## Ca2Pt6Pd2P in Cm
r2SCAN results
a: 5.344 angstrom
b lattice parameter: 17.41 angstrom
c: 4.253 angstrom

## Ru2As3P in Pm, monoclinic, Bi_P defect, 1 of 4 replaced
r2SCAN results
a: 5.429 angstrom
b lattice parameter: 3.001 angstrom
c: 6.203 angstrom
⟨d⟩ from the doped site to its 4 NNs: 2.624 angstrom
relative change in mean atomic volume: 3.470 %